Computed values

Compound & Symmetry & System & Functional & Remark & Magnetic moment per atom [μB/atom] \\
\hline
VSnS$_{4}$ & R3m & constrained to the SnMoS$_{4}$ lattice & HSE06+D3(BJ) & - & 0.17 \\
Cu$_{2}$ZrY & Fm$\bar{3}$m & - & r2SCAN meta-GGA & doubtful & 0.22 \\